When tetragonal NbTaO4 (I41md, no. 109) is calculated with r2SCAN shifted to the HSE06 gap, the calculated onset above band gap is 0.35 eV, the onset of direct absorption at 10 per μm is 1.71 eV, the direct absorption at 589 nm is 35 per μm and the efficiency of an ideal solar cell 0.5 μm thick by direct absorption is 22.8 %. We ran r2SCAN shifted to the HSE06 gap on trigonal Ag2CaSrP2 (P-3m1, no. 164) and found that its calculated onset above band gap is 0.08 eV, its onset of direct absorption at 10 per μm is 2.21 eV, its direct absorption at 589 nm is 8.1 per μm and its efficiency of an ideal solar cell 0.5 μm thick by direct absorption is 25.7 %. We ran r2SCAN+rVV10 shifted to the HSE06 gap on ε-indium monoselenide (P-6m2, no. 187) and found that its calculated onset above band gap is 0.10 eV, its onset of direct absorption at 10 per μm is 3.12 eV, its direct absorption at 589 nm is 2.6 per μm and its efficiency of an ideal solar cell 0.5 μm thick by direct absorption is 27.6 %. We ran r2SCAN+rVV10 shifted to the HSE06 gap on rhombohedral Ho3PrRb4Se8 (R-3m, no. 166) (remark: 4f levels left out) and found that its calculated onset above band gap is 0.63 eV, its onset of direct absorption at 10 per μm is 3.46 eV, its direct absorption at 589 nm is 0.00 per μm and its efficiency of an ideal solar cell 0.5 μm thick by direct absorption is 2.9 %. We ran r2SCAN+rVV10 shifted to the HSE06 gap on monoclinic RuK2Br4Cl2 (C2/m, no. 12) and found that its calculated onset above band gap is 0.82 eV, its onset of direct absorption at 10 per μm is 2.81 eV, its direct absorption at 589 nm is 0.30 per μm and its efficiency of an ideal solar cell 0.5 μm thick by direct absorption is 10.7 %. When monoclinic Ca4NaF10 (C2/m, no. 12) is calculated with r2SCAN shifted to the HSE06 gap, the calculated onset above band gap is 0.09 eV, the onset of direct absorption at 10 per μm is 2.93 eV, the direct absorption at 589 nm is 0.00 per μm and the efficiency of an ideal solar cell 0.5 μm thick by direct absorption is 5.7 %. We ran r2SCAN+rVV10 shifted to the HSE06 gap on Ba3BiAs (P21/c) and found that its calculated onset above band gap is 0.29 eV, its onset of direct absorption at 10 per μm is 1.63 eV, its direct absorption at 589 nm is 29 per μm and its efficiency of an ideal solar cell 0.5 μm thick by direct absorption is 24.9 %. When monoclinic BeAcCeN3 (P21/m, no. 11) is calculated with r2SCAN shifted to the HSE06 gap, the calculated onset above band gap is 0.39 eV, the onset of direct absorption at 10 per μm is 2.38 eV, the direct absorption at 589 nm is 2.7 per μm and the efficiency of an ideal solar cell 0.5 μm thick by direct absorption is 19.4 %. We ran r2SCAN+rVV10 shifted to the HSE06 gap on orthorhombic Tl5SbS4Cl2 (Amm2, no. 38) and found that its calculated onset above band gap is 0.39 eV, its onset of direct absorption at 10 per μm is 2.33 eV, its direct absorption at 589 nm is 0.00 per μm and its efficiency of an ideal solar cell 0.5 μm thick by direct absorption is 14.0 %. We ran r2SCAN+rVV10 shifted to the HSE06 gap on K6Pd3Br4Cl8 (Amm2) and found that its calculated onset above band gap is 1.12 eV, its onset of direct absorption at 10 per μm is 4.22 eV, its direct absorption at 589 nm is 0.00 per μm and its efficiency of an ideal solar cell 0.5 μm thick by direct absorption is 1.1 %. We ran r2SCAN+rVV10 shifted to the HSE06 gap on Rb3K3PuBr8 (R-3m) and found that its calculated onset above band gap is 0.74 eV, its onset of direct absorption at 10 per μm is 6.72 eV, its direct absorption at 589 nm is 1.7 per μm and its efficiency of an ideal solar cell 0.5 μm thick by direct absorption is 21.2 %. When monoclinic RbCs2Ge2Br7 (C2/m, no. 12) is calculated with r2SCAN+rVV10 shifted to the HSE06 gap, the calculated onset above band gap is 0.01 eV, the onset of direct absorption at 10 per μm is 2.49 eV, the direct absorption at 589 nm is 5.7 per μm and the efficiency of an ideal solar cell 0.5 μm thick by direct absorption is 27.4 %. We ran r2SCAN+rVV10 shifted to the HSE06 gap on orthorhombic Ca3SrTe4 (Cmmm, no. 65) and found that its calculated onset above band gap is 1.00 eV, its onset of direct absorption at 10 per μm is 3.42 eV, its direct absorption at 589 nm is 0.00 per μm and its efficiency of an ideal solar cell 0.5 μm thick by direct absorption is 1.6 %. When orthorhombic ZrNiBa2S5 (Cmc21, no. 36) is calculated with r2SCAN+rVV10 shifted to the HSE06 gap, the calculated onset above band gap is 0.32 eV, the onset of direct absorption at 10 per μm is 2.24 eV, the direct absorption at 589 nm is 2.1 per μm and the efficiency of an ideal solar cell 0.5 μm thick by direct absorption is 23.3 %. When tetragonal AuBa8Sb5 (I-4, no. 82) is calculated with r2SCAN+rVV10 shifted to the HSE06 gap, the calculated onset above band gap is 0.12 eV, the onset of direct absorption at 10 per μm is 1.52 eV, the direct absorption at 589 nm is 23 per μm and the efficiency of an ideal solar cell 0.5 μm thick by direct absorption is 29.0 %. We ran r2SCAN+U shifted to the HSE06 gap on triclinic V2H3P4O16 (P1, no. 1) and found that its calculated onset above band gap is 0.13 eV, its onset of direct absorption at 10 per μm is 3.19 eV, its direct absorption at 589 nm is 0.00 per μm and its efficiency of an ideal solar cell 0.5 μm thick by direct absorption is 12.4 %. When Cu2Ga2TeS3 (C2) is calculated with r2SCAN shifted to the HSE06 gap, the calculated onset above band gap is 0.10 eV, the onset of direct absorption at 10 per μm is 2.84 eV, the direct absorption at 589 nm is 3.2 per μm and the efficiency of an ideal solar cell 0.5 μm thick by direct absorption is 24.4 %. When triclinic Np3LiK2S8 (P1, no. 1) is calculated with r2SCAN+rVV10 shifted to the HSE06 gap, the calculated onset above band gap is 0.12 eV, the onset of direct absorption at 10 per μm is 1.94 eV, the direct absorption at 589 nm is 7.1 per μm and the efficiency of an ideal solar cell 0.5 μm thick by direct absorption is 27.4 %. When trigonal UHgCaBr6 (P-31c, no. 163) is calculated with r2SCAN+rVV10 shifted to the HSE06 gap, the calculated onset above band gap is 0.17 eV, the onset of direct absorption at 10 per μm is 2.08 eV, the direct absorption at 589 nm is 12 per μm and the efficiency of an ideal solar cell 0.5 μm thick by direct absorption is 18.7 %. When KFe2(PO4)2 (P21/c) is calculated with r2SCAN+U shifted to the HSE06 gap, the calculated onset above band gap is 0.00 eV, the onset of direct absorption at 10 per μm is 3.60 eV, the direct absorption at 589 nm is 0.11 per μm and the efficiency of an ideal solar cell 0.5 μm thick by direct absorption is 9.4 %. When orthorhombic BiCa3Sb (Pmmn, no. 59) is calculated with r2SCAN+rVV10 shifted to the HSE06 gap, the calculated onset above band gap is 0.75 eV, the onset of direct absorption at 10 per μm is 1.94 eV, the direct absorption at 589 nm is 19 per μm and the efficiency of an ideal solar cell 0.5 μm thick by direct absorption is 15.8 %. We ran r2SCAN shifted to the HSE06 gap on monoclinic PtZnBi2O6 (P21/c, no. 14) and found that its calculated onset above band gap is 0.14 eV, its onset of direct absorption at 10 per μm is 3.11 eV, its direct absorption at 589 nm is 0.00 per μm and its efficiency of an ideal solar cell 0.5 μm thick by direct absorption is 10.8 %. We ran r2SCAN+rVV10 shifted to the HSE06 gap on orthorhombic CuCs2As (Cmcm, no. 63) and found that its calculated onset above band gap is 0.25 eV, its onset of direct absorption at 10 per μm is 2.24 eV, its direct absorption at 589 nm is 3.1 per μm and its efficiency of an ideal solar cell 0.5 μm thick by direct absorption is 20.5 %. We ran r2SCAN+rVV10 shifted to the HSE06 gap on monoclinic digallium triselenide (C2/m, no. 12) and found that its calculated onset above band gap is 0.33 eV, its onset of direct absorption at 10 per μm is 3.03 eV, its direct absorption at 589 nm is 0.15 per μm and its efficiency of an ideal solar cell 0.5 μm thick by direct absorption is 14.7 %. We ran r2SCAN+rVV10 shifted to the HSE06 gap on rhombohedral InHgSCl (R3m, no. 160) and found that its calculated onset above band gap is 0.41 eV, its onset of direct absorption at 10 per μm is 2.35 eV, its direct absorption at 589 nm is 4.6 per μm and its efficiency of an ideal solar cell 0.5 μm thick by direct absorption is 17.7 %. We ran r2SCAN shifted to the HSE06 gap + spin-orbit coupling on monoclinic InBi3S6 (P21/m, no. 11) and found that its calculated onset above band gap is 0.23 eV, its onset of direct absorption at 10 per μm is 2.15 eV, its direct absorption at 589 nm is 8.8 per μm and its efficiency of an ideal solar cell 0.5 μm thick by direct absorption is 24.1 %. We ran r2SCAN shifted to the HSE06 gap on LaMoN3 (P21/m) and found that its calculated onset above band gap is 0.07 eV, its onset of direct absorption at 10 per μm is 2.98 eV, its direct absorption at 589 nm is 0.00 per μm and its efficiency of an ideal solar cell 0.5 μm thick by direct absorption is 13.6 %. We ran r2SCAN+rVV10 shifted to the HSE06 gap on monoclinic IrH7F12 (C2/m, no. 12) and found that its calculated onset above band gap is 1.07 eV, its onset of direct absorption at 10 per μm is 5.14 eV, its direct absorption at 589 nm is 0.14 per μm and its efficiency of an ideal solar cell 0.5 μm thick by direct absorption is 1.4 %. When orthorhombic Bi3Mg6Sb (Cmc21, no. 36) is calculated with r2SCAN+rVV10 shifted to the HSE06 gap, the calculated onset above band gap is 0.21 eV, the onset of direct absorption at 10 per μm is 1.85 eV, the direct absorption at 589 nm is 19 per μm and the efficiency of an ideal solar cell 0.5 μm thick by direct absorption is 22.9 %. We ran r2SCAN+rVV10 shifted to the HSE06 gap on tetragonal VTlRb2Se4 (I-42m, no. 121) and found that its calculated onset above band gap is 0.14 eV, its onset of direct absorption at 10 per μm is 2.52 eV, its direct absorption at 589 nm is 0.00 per μm and its efficiency of an ideal solar cell 0.5 μm thick by direct absorption is 14.2 %. When rhombohedral Pu3PaTl3S8 (R-3m, no. 166) is calculated with r2SCAN+rVV10 shifted to the HSE06 gap, the calculated onset above band gap is 0.02 eV, the onset of direct absorption at 10 per μm is 1.87 eV, the direct absorption at 589 nm is 28 per μm and the efficiency of an ideal solar cell 0.5 μm thick by direct absorption is 23.2 %. When trigonal Cu2PbSiS4 (P3221, no. 154) is calculated with r2SCAN shifted to the HSE06 gap + spin-orbit coupling, the calculated onset above band gap is 0.40 eV, the onset of direct absorption at 10 per μm is 2.52 eV, the direct absorption at 589 nm is 3.1 per μm and the efficiency of an ideal solar cell 0.5 μm thick by direct absorption is 20.1 %.